DFT results

Crystal	Space group	Case	Method	Remark	Electron work function [eV]	experimental value
iron palladium (11-20) surface	R-3m, No. 166	5.3 Å film	GGA-PBEsol	-	4.53	-
Li2Ga	Cmcm	(010) surface, 14.0 Å film	GGA-PBEsol	-	3.66	-
Ta<sub>2</sub>HfC<sub>3</sub> (001) surface	Immm, No. 71	9.6 Å film	GGA-PBE	-	4.29	-
FeAs<sub>4</sub> (001) surface	C2/c, No. 15	14.8 Å film	GGA-PBE	doubtful	4.84	-
CrSi	P213	(001) surface, 6.8 Å film	r²SCAN	doubtful	4.40	CrSi (P213): work function 3.47 eV (298 K)
Au3CuIn2	P4mm	(110) surface, 5.0 Å film	WC	-	4.61	-
1T-titanium diselenide	-	2D form, 3 layers	r²SCAN+rVV10	-	5.51	-
PdTa<sub>2</sub>S<sub>6</sub>	C2/m, No. 12	2D form, 2 layers	rSCAN	-	5.64	-
rock-salt HfC	Fm-3m	(001) surface, 11.5 Å film	LDA	-	4.49	HfC (Fm-3m): work function 3.4 eV
IrCoGeSi	P21	(100) surface, 9.3 Å film	GGA-PBEsol	-	4.65	-
Au<sub>2</sub>Nb<sub>3</sub>	-	(001)-oriented film, about 8 Å thick	GGA-PBE	-	4.73	-
VLiO<sub>2</sub> (11-20) surface	R-3m, No. 166	6.9 Å film	GGA-PBEsol	-	3.30	-